Simulation summary

Compound & System & Method & Remark & Segregation energy at the most favorable site relative to the corresponding bulk CuAl$_{2}$ site, negative if segregating [eV] \\
\hline
Co substituting for Cu at the Σ5 (310)[001] symmetric tilt grain boundary in θ-CuAl2 & boundary loaded with 1.1 solute atoms per nm² & RPBE & not checked against measurements; may include another fault beside the boundary & -0.10 \\